first transition state in the aqueous cleavage of the Si-Si bond of SiH(NH2)2-SiH3 (a cluster model of silicon-rich nitride) by OH⁻, 3 further explicit waters, etchant at 1 mol/L, associative path; at this point: Si-O forms / ωB97M-V/SMD//B3LYP-D4 / Si–Si(leaving group) Wiberg bond index 0.94 / net atomic charge of the silicon centre from intrinsic atomic orbitals 1.09 e / IAO partial charge of the leaving silicon atom 0.33 e / WBI of the forming Si–O bond 0.08
reaction Ru(dmbd)* → Ru* + dmbd* on Ru(0001), dmbd: 2,3-dimethylbutadiene / r2SCAN+rVV10//rev-vdW-DF2 (remark: the same calculation in rev-vdW-DF2 missed its lab check; DFT didn't follow the whole path) / forward activation barrier from the adsorbed reactant 0.70 eV
non-crystalline TiO2 with 4.1 surface OH groups per square nanometer, butanethiol adsorbed, 1.46 nm² cell, gas at 10 Pa / transition-state theory on optB88-vdW//r2SCAN+rVV10 (remark: not checked against measurements; one patch of a glass that a learned potential made) / log10(θ) at adsorption-desorption equilibrium for the intact molecule, 250 °C, reactions ignored -2.5
Ru at the Σ17 (530)[001] symmetric tilt grain boundary in bcc Mo, one solute atom per 0.87 nm² / r2SCAN (remark: not checked against measurements) / FS segregation energy with the solute staying at the site exposed by cleavage, substitutional site in bulk Mo as zero (negative = bound) -0.93 eV
solid In(C15H22BN6) (C15H22BN6 has SMILES Cc1cc(C)n([BH-](n2nc(C)cc2C)n2nc(C)cc2C)n1), molecular crystal, space group Pnma, 4 formula units per primitive cell / rev-vdW-DF2 (remark: this method missed its lab check on differences between like compounds; this functional's sublimation energies depend on the pseudopotentials) / static sublimation energy without vibrational contributions 142.1 kJ mol⁻¹ / enthalpy of sublimation at 298 K, estimated as the static sublimation energy minus 2RT 137.1 kJ mol⁻¹ / static sublimation energy without molecular relaxation 148.2 kJ mol⁻¹ / energy change on relaxing an isolated molecule from its crystal geometry -6.1 kJ mol⁻¹
gas-phase dissociative electron attachment e⁻ + TiMeCl2 → TiMeCl⁻ + Cl / PBE0-D3(BJ)//ωB97X-D3(BJ) (remark: not checked against measurements; a ground state's spin is unsure) / thermodynamic energy threshold E_thr at 0 K 3.97 eV
aqueous Ge-H bond breaking on germanium (GeH(GeH3)2-H cluster) with HF as the etching species, 6 further explicit waters, etchant at 1 mol/L, direct path with no adduct / PBE0-D3(BJ)/SMD//B3LYP-D4 (remark: this method missed its lab check) / ΔG of the reactant complex vs. separated reactants (25 °C) 28.3 kJ mol⁻¹ / ΔG_TS relative to the free reactants at 25 °C (Ge–F formed, Ge–H broken, H transferred) 134.3 kJ mol⁻¹ / ΔG_PC relative to isolated reactants (T = 25 °C) 37.4 kJ mol⁻¹
rutile SnO2 (P42/mnm), F on O's site next to N on O's site, in its lowest form at each charge / HSE06 (remark: the supercell may bias an open shell's anisotropy; not checked against measurements) / hydrostatic strain-induced shift in formation energy for charge state q = +1 at ΔV/V = -1.5%, with E_F at the valence band maximum 72 meV / hydrostatic strain-induced shift in formation energy for charge state q = +1 at ΔV/V = +1.5%, with E_F at the valence band maximum -72 meV / ΔE_form (-2% biaxial strain, (001) plane, q = +1, E_F at VBM) 78 meV / ΔE_form (+2% biaxial strain, (001) plane, q = +1, E_F at VBM) -91 meV / strain-induced shift in formation energy for charge state q = +1 with E_F at the valence band maximum, uniaxial stress along [100], ε = -1% 6 meV / strain-induced shift in formation energy for charge state q = +1 with E_F at the valence band maximum, uniaxial stress along [100], ε = +1% -13 meV
amorphous In-Ga-Zn oxide (In:Ga:Zn = 4:2:3), O atom (bonded to 2 Ga and 2 Zn at 1.83 to 2.42 Å), defect-free, quenched sample 2 / HSE06 on r2SCAN geometries (remark: such values missed their lab check; a learned potential made the glass) / NQCC C_Q for ¹⁷O 2.37 MHz
N at the coincidence interface of Ru(0001) with Si-terminated 3C-SiC(111), one solute atom per 0.76 nm², matched at 4:3 surface cells, rotated by 30°, SiC strained by 1.4% and 1.4% / r2SCAN (remark: this method missed its lab check; an idealized interface, with no sites tried inside the SiC; includes a transfer of charge that parted faces wouldn't have) / solute-induced change in the work of separation per solute atom in the Rice-Wang model, solute on the SiC side after fracture (negative = embrittling) -1.02 eV / solute-induced change in the work of separation per unit area, with the solute left on the SiC fracture surface -0.22 J/m²
a free-standing (100) film of 2 cation layers cut from polar orthorhombic (Pca21) Hf0.5Zr0.5O2, polar axis c, Hf and Zr in alternate planes, bare, faces named by its polarization as cut / one-shot HSE06 on r2SCAN+rVV10 orbitals and geometries (remark: not checked against measurements; the film left that phase as it relaxed, and what it became depends on the search; the k-mesh can miss a band edge) / ionization potential (IP) on the positive-polarization side 8.35 eV / IP (P⁻ surface) 8.35 eV / electron affinity of the positive polar surface 2.79 eV / electron affinity (EA) on the face with negative polarisation charge 2.80 eV / calculated VBM–CBM gap (counting any surface states) 5.6 eV
Re (P6_3/mmc, #194), intrinsic I_2 fault on the (0001) plane, under 3% compressive strain along the plane's normal, counting the work against that constant stress / LDA on r2SCAN geometries (remark: not checked against measurements) / planar fault energy 259 mJ/m²
dissociative electron ionisation of an isolated YCl2(NCO) molecule giving neutral YCl(NCO), Cl⁺ and 2 outgoing electrons / PBE0-D3(BJ)//ωB97X-D3(BJ) (remark: not checked against measurements) / thermodynamic energy threshold E_thr at 0 K 18.20 eV
InGaZnO4 (amorphous), O atom (bonded to 4 Zn; 2.98 Å from the defect) at an O vacancy holding two H (charge +2; as one H on metal and a hydroxyl; the missing O was bonded to 3 In and 1 Zn; nearest metals In at 2.0 Å, In at 2.3 Å, In at 2.4 Å, Zn at 2.4 Å and Zn at 3.0 Å) / r2SCAN (remark: such values missed their lab check; a learned potential made the glass) / NQCC C_Q for ¹⁷O 3.55 MHz / electric field gradient asymmetry parameter 0.18
methylated a-SiO2 (SiOCH model) with 2.8 Si-CH3 and 1.4 OH per nm², reaction [C2H3O2]* + MoCl5 → Cl* + [C2H3O2]MoCl4 at a full inhibitor layer of acetic acid (bound by AcOH + OH* → C2H3O2* + H2O; 0.7 per nm²), 1.45 nm² cell / r2SCAN+rVV10 (remark: not checked against measurements; from a constrained structure, not a true saddle; one patch of a glass that a learned potential made; the slab may have a lower form) / ΔE_TS (vs. separated reactants) 0.68 eV / energy barrier with respect to the adsorbed state 1.18 eV
Al2O3(0001) (α phase, clean surface), F atom (bonded to Al of the surface; F-surface Al 1.64 Å) of reacted MoF6 (split into F4Mo (on Al and O) and 2 × F (on Al)), coverage 0.73 per nm² / r2SCAN on r2SCAN+rVV10 geometries (remark: other products may be lower) / Bader atomic charge q(F) in the electronic ground state -0.85 e / Bader charge of F with the core hole (hole charge included) 0.01 e / adsorbate Bader electron gain in the core-hole state (overstates charge transfer) 0.15